First-principles data

Task: estimate the MACE-MPA-0 (machine-learned potential) result for ScNi₄Au (space group F4̄3m, #216).
Answer: bulk modulus 159 GPa

Q: What does PET-MAD-S 1.6 (machine-learned potential) give for Ti₃TaNb₂GeSi₂ (space group Amm2, #38)?
A: The bulk modulus is 163 GPa.

Task: estimate the MACE-MPA-0 (machine-learned potential) result for InAu₂Sb (space group P6̄m2, #187).
Answer: bulk modulus 75 GPa

Q: What does r2SCAN meta-GGA give for Co₃Se₄ (space group C2/m, #12)?
A: The bulk modulus is 63 GPa.

Q: What does DFT (PBEsol) give for NbPdGe (space group Pnma, #62)?
A: The bulk modulus is 197 GPa.

Task: estimate the rVV10 result for TiZr₂TaSe₈ (space group P2/m, #10).
Answer: bulk modulus 38 GPa

Task: estimate the HISS result for FrAgSnCl₅F (space group P1, #1).
Answer: bulk modulus 10 GPa

Task: estimate the DFT (PBEsol) result for ordered InP₀.₇₅As₀.₂₅ (space group I2₁2₁2₁, #24).
Answer: bulk modulus 64 GPa

Task: estimate the DFT (PBEsol) result for rock-salt SrPo.
Answer: bulk modulus 32 GPa

Q: What does DFT (PBEsol) give for Sc6SeS5 (space group C2/m)?
A: The bulk modulus is 105 GPa.

Task: estimate the MACE-MPA-0 (machine-learned potential) result for Sc₃Co₂Zn (space group P4/mmm, #123).
Answer: bulk modulus 92 GPa

Task: estimate the DFT (PBEsol) result for CuAgMnSiS₄ (space group I4̄, #82).
Answer: bulk modulus 79 GPa